First-principles data

Calculations on CsAsF6 in R-3 with r²SCAN yield a heat capacity per unit mass at constant volume and 298 K of 0.494 kJ/(kg K).
Calculations on AgCr2S4 in Fd-3m (at 300 K) with r²SCAN yield a cubic anharmonicity of the forces at classical thermal amplitudes as a percentage of the harmonic term of 20, a percentage share of four-phonon interactions in the scattering of heat-conducting phonons of 8 and an off-diagonal contribution to lattice thermal conductivity in percent of 4.
With r²SCAN, we obtain for chalcopyrite CuInS2 an rms vibrational amplitude of copper along a single axis at T = 298 K of 0.131 angstrom, an rms vibrational amplitude of indium along a single axis at T = 298 K of 0.104 angstrom and an rms vibrational amplitude of sulfur along a single axis at T = 298 K of 0.099 angstrom.
Calculations on Cd2SnGeP4 in I-4, #82 (at a temperature of 600 K) with r²SCAN yield a phonon thermal conductivity of 5.8 W/m·K, a lattice contribution to thermal conductivity in the isotopically pure limit of 5.9 W/m·K, a κL at 100 nm grain size of 2.7 W/m·K, a phononic thermal diffusivity of 3.4 mm²/s, a CV per unit volume of 1.68 MJ/(m³ K) and a Cv-weighted anharmonic phonon linewidth as % of frequency of 1.4.